formula; space group; theory; lowest antisite pair formation energy [eV]
Rh3Si4; Pnma, orthorhombic; r²SCAN; 1.37
Co2Ni; Pnma; r²SCAN; 0.09
ScWN3; C2/c, monoclinic; r²SCAN; 2.23
Y6MoO12; R-3; r²SCAN; 1.56